Calculated properties

According to HSE06 on r2SCAN+rVV10 geometries, an antiparallel bilayer of CdI2-type ZnCl2 with AbC AcB stacking (stacking order: bottom → top, anions: uppercase) (remark: not checked against measurements) has a difference in mean electrostatic potential at the atomic sites (upper layer minus lower) of -2.3 mV.
According to rev-vdW-DF2 with spin-orbit coupling, a parallel bilayer of GaSe-type AlSe in AbbA BccB stacking (stacking order: bottom → top, anions: uppercase) (remark: not checked against measurements) has a difference in mean electrostatic potential at the atomic sites (upper layer minus lower) of -2.9 mV.